DFT results

Formula & Symmetry & Functional & Result \\
\hline
O6 Pu1 Sc1 Sr1 & P$\bar{3}$1c & DFT (r2SCAN) & effective valence band density of states (300 K) 9.8e+19 cm⁻³; energy separation to the next valence band of the same spin 0.08 eV; absolute energy difference between the majority- and minority-spin VBMs 0.12 eV \\
Ag2 Br8 Pb1 Pd1 & P2/m & r²SCAN+rVV10 & lightness in the CIE L*a*b* color space 56; redness (a*) 7; b* value 24; C* 25 \\
Br6 Cs1 Tl2 U1 & P2$_1$/c & r²SCAN+U & mean atomic volume 41.2 Å^3/atom \\
MnPO$_4$·H$_2$O & C2/c & r²SCAN+U & number of electrons in occupied 2p states per O atom 5.0; band center ε_2p − E$_{VBM}$ of occupied O states -3.49 eV \\